DFT results

Formula, Space group, System, Theory, Remark, Result
ZrSiP2I2, Pm, at 0.5 GPa, r2SCAN+D3(BJ), -, unit-cell edge length a 6.675 Å; cell length b 3.707 Å; unit-cell parameter c 7.088 Å; density 4.130 g/cc; mean NN distance 2.465 Å; ⟨d⟩ from the Zr site to its 8 NNs 2.853 Å
Sn₂YKO₆, "Amm2, orthorhombic", -, r2SCAN, -, hole effective mass (harmonic mean over directions) 1.627 mₑ
ZrTiO₄ (zirconium titanate), "Pmn2₁, orthorhombic", -1.5% (001) biaxial strain, PET-OMat-S (machine-learned potential), -, strain energy 4.777 meV/atom; average in-plane stress (σ_xx + σ_yy)/2 (tensile > 0) -4.370 GPa
NbSe₂ (niobium(IV) selenide), -, "two-dimensional crystal, +0.5% equibiaxial in-plane strain", PBE, -, E_vac − E_F 5.55 eV
antiperovskite Ni₂Fe₂N, "P4/mmm, tetragonal", -2.4% (001) biaxial strain, PBEsol, -, DOS within ~0.2 eV of E_F 0.900 states/eV per atom; degree of spin polarisation around E_F -63.95 %; maximum site-projected spin moment 3.025 Bohr magnetons
FeCr₂O₄ (iron(II) chromite), "Fd3̄m, cubic", -2% (001) biaxial strain, PBEsol, doubtful, DOS within ~0.4 eV of E_F 0.455 states/eV per atom; degree of spin polarisation around E_F 83.14 %
marcasite-type OsAs₂, -, -, PBEsol, -, bulk modulus 186 GPa
RuNi, R-3m, -, optB88-vdW, -, cell volume per atom 12.6 A^3/atom